Simulation summary

monoclinic Li₂Si₃B₂O₁₀ in C2 / r2SCAN meta-GGA (remark: with a line 85% as strong at 921 cm⁻¹) / frequency of the most intense IR-active phonon from 770 to 1250 cm⁻¹ 973 cm⁻¹